Ti4AuZnC2 in No. 187; r2SCAN (remark: metallic, and in good metals electrons carry most of the heat); Wiedemann–Franz estimate of κe at room temperature: 14 W/m·K; ratio of bulk modulus to shear modulus: 1.86; longitudinal speed of sound: 5.96 km/s; speed of sound (transverse waves): 3.33 km/s; average acoustic velocity: 3.71 km/s; Debye temperature (ΘD): 461 K; minimum phonon thermal conductivity: 1.2 W/m·K
BaCaMgAu2 in No. 119; r2SCAN (remark: metallic, and in good metals electrons carry most of the heat); Wiedemann–Franz estimate of κe at room temperature: 20 W/m·K; ratio of bulk modulus to shear modulus: 3.22; longitudinal speed of sound: 2.92 km/s; speed of sound (transverse waves): 1.37 km/s; average acoustic velocity: 1.54 km/s; Debye temperature (ΘD): 151 K; minimum phonon thermal conductivity: 0.34 W/m·K
Zr3RhCu2Al3 in No. 189; r2SCAN (remark: metallic, and in good metals electrons carry most of the heat); Wiedemann–Franz estimate of κe at room temperature: 13 W/m·K; ratio of bulk modulus to shear modulus: 2.05; longitudinal speed of sound: 5.99 km/s; speed of sound (transverse waves): 3.26 km/s; average acoustic velocity: 3.63 km/s; Debye temperature (ΘD): 423 K; minimum phonon thermal conductivity: 1.1 W/m·K
Sc3P2 in No. 62; r2SCAN (remark: metallic, and in good metals electrons carry most of the heat); Wiedemann–Franz estimate of κe at room temperature: 11 W/m·K; ratio of bulk modulus to shear modulus: 1.56; longitudinal speed of sound: 7.32 km/s; speed of sound (transverse waves): 4.30 km/s; average acoustic velocity: 4.77 km/s; Debye temperature (ΘD): 533 K; minimum phonon thermal conductivity: 1.2 W/m·K
SrPt2ZnAl in No. 119; r2SCAN (remark: metallic, and in good metals electrons carry most of the heat); Wiedemann–Franz estimate of κe at room temperature: 65 W/m·K; ratio of bulk modulus to shear modulus: 3.55; longitudinal speed of sound: 3.78 km/s; speed of sound (transverse waves): 1.71 km/s; average acoustic velocity: 1.93 km/s; Debye temperature (ΘD): 213 K; minimum phonon thermal conductivity: 0.55 W/m·K
Sr2Ir2InSi in No. 99; r2SCAN (remark: metallic, and in good metals electrons carry most of the heat); Wiedemann–Franz estimate of κe at room temperature: 18 W/m·K; ratio of bulk modulus to shear modulus: 1.39; longitudinal speed of sound: 3.59 km/s; speed of sound (transverse waves): 2.18 km/s; average acoustic velocity: 2.41 km/s; Debye temperature (ΘD): 247 K; minimum phonon thermal conductivity: 0.53 W/m·K
EuAg4In8 in No. 139; r2SCAN (remark: metallic, and in good metals electrons carry most of the heat); electronic thermal conductivity at room temperature from the Wiedemann–Franz law (PBEsol): 28 W/m·K; ratio of bulk modulus to shear modulus: 3.13; longitudinal speed of sound: 3.18 km/s; speed of sound (transverse waves): 1.51 km/s; average acoustic velocity: 1.69 km/s; Debye temperature (ΘD): 178 K; minimum phonon thermal conductivity: 0.43 W/m·K
ScPd in Pm-3m; r2SCAN (remark: metallic, and in good metals electrons carry most of the heat); Wiedemann–Franz estimate of κe at room temperature: 68 W/m·K; ratio of bulk modulus to shear modulus: 3.07; longitudinal speed of sound: 4.98 km/s; speed of sound (transverse waves): 2.37 km/s; average acoustic velocity: 2.67 km/s; Debye temperature (ΘD): 304 K; minimum phonon thermal conductivity: 0.79 W/m·K; vs lab value: Debye temperature 310 K (CsCl type, calorimetric, extrapolated to 0 K)
La2ZnO2 in I4/mmm; r2SCAN (remark: metallic, and in good metals electrons carry most of the heat); Wiedemann–Franz estimate of κe at room temperature: 11 W/m·K; ratio of bulk modulus to shear modulus: 2.60; longitudinal speed of sound: 3.90 km/s; speed of sound (transverse waves): 1.96 km/s; average acoustic velocity: 2.20 km/s; Debye temperature (ΘD): 234 K; minimum phonon thermal conductivity: 0.56 W/m·K
TaNiRuCu in No. 47; r2SCAN (remark: metallic, and in good metals electrons carry most of the heat); Wiedemann–Franz estimate of κe at room temperature: 54 W/m·K; ratio of bulk modulus to shear modulus: 2.24; longitudinal speed of sound: 5.49 km/s; speed of sound (transverse waves): 2.90 km/s; average acoustic velocity: 3.25 km/s; Debye temperature (ΘD): 409 K; minimum phonon thermal conductivity: 1.1 W/m·K
Pr3Cu4Sn4 in No. 71; r2SCAN (remark: metallic, and in good metals electrons carry most of the heat); Wiedemann–Franz estimate of κe at room temperature: 28 W/m·K; ratio of bulk modulus to shear modulus: 1.56; longitudinal speed of sound: 4.39 km/s; speed of sound (transverse waves): 2.58 km/s; average acoustic velocity: 2.86 km/s; Debye temperature (ΘD): 303 K; minimum phonon thermal conductivity: 0.67 W/m·K
CsCl-type YAu; r2SCAN (remark: metallic, and in good metals electrons carry most of the heat); Wiedemann–Franz estimate of κe at room temperature: 27 W/m·K; ratio of bulk modulus to shear modulus: 2.74; longitudinal speed of sound: 3.71 km/s; speed of sound (transverse waves): 1.84 km/s; average acoustic velocity: 2.06 km/s; Debye temperature (ΘD): 216 K; minimum phonon thermal conductivity: 0.51 W/m·K